Compound, Space group, Functional, Remark, Result
cubic zinc(II) sulfate (ZnSO₄), "F4̄3m, #216", r2SCAN + SOC, -, valence spin splitting 0.00 meV; conduction spin splitting 0.00 meV
tetragonal CaYIn₂, "P4/mmm, #123", r²SCAN, "metallic, and in good metals electrons carry most of the heat", bulk over shear modulus 1.89; longitudinal sound speed 3.89 km/s; transverse sound speed 2.17 km/s; mean sound speed 2.41 km/s; Debye temperature 238 K; minimum lattice thermal conductivity 0.50 W/(m K)
monoclinic Mn₂Pd₈Zn, "C2/m, #12", r²SCAN, -, mean Bader charge (Mn) 0.91 e; mean Bader charge (Pd) -0.30 e; mean Bader charge (Zn) 0.55 e
hexagonal CaLa₄Si₃O₁₃, "P6₃, #173", r²SCAN, -, energy above hull 0.0 meV/atom; cohesive energy 6.84 eV/atom; density 5.12 g/cm³
tetragonal PbFe₂PaO₈, "I4̄m2, #119", HSE, -, sizes of the largest moments within atomic spheres (Fe) 3.60 μB
cubic Fr₂CdFe(CN)₆, "Fm3̄m, #225", r2SCAN shifted to the HSE06 gap, -, onset of direct absorption at 10 per μm 6.05 eV; direct absorption at 589 nm 0.00 per μm; efficiency of an ideal solar cell 0.5 μm thick by direct absorption 0.0 %
triclinic Cu₁₃Si₂, "P1̄, #2", r²SCAN, -, plasma frequency 6.00 eV; rms Fermi velocity 7.71 ×10⁵ m/s; resistivity times mean free path 11.0 ×10⁻¹⁶ Ω m²; lowest plasma frequency 5.73 eV; highest plasma frequency 6.30 eV; resistivity times mean free path along best axis 9.99 ×10⁻¹⁶ Ω m²
triclinic C₇H₆N₄S, "P1̄, #2", r2SCAN+rVV10, -, formation energy 0.12 eV per atom
LaNi2SnSb, P4/nmm, r²SCAN, -, "electrons per atom (filled shells, La 5d) 2.3; band centre from the Fermi level (filled shells, La 5d) -2.53 eV; electrons per atom (filled shells, La 4f) 0.2; band centre from the Fermi level (filled shells, La 4f) -1.63 eV; electrons per atom (filled shells, Ni 3d) 8.9; band centre from the Fermi level (filled shells, Ni 3d) -1.80 eV"
rhombohedral lanthanum sesquioxide (La₂O₃), "R3̄c, #167", r²SCAN, -, quadrupole coupling size (O) 0.670 MHz; highest NQR line (O) 0.181 MHz
triclinic C₈H₂₄AlGe₂P, "P1̄, #2", r2SCAN+rVV10, -, mean Bader charge (Al) 2.30 e; mean Bader charge (Ge) 1.41 e; mean Bader charge (C) -0.52 e; mean Bader charge (P) -1.39 e; mean Bader charge (H) 0.02 e
monoclinic YCrI₆, "C2, #5", r2SCAN+U+rVV10, -, hole mass within layers 2.1 m_e; hole density of states mass 1.2 m_e; effective density of valence states at 300 K 3.5e+19 per cm³; distance to the next valence band of its spin 0.00 eV; distance to the valence top of the other spin 0.07 eV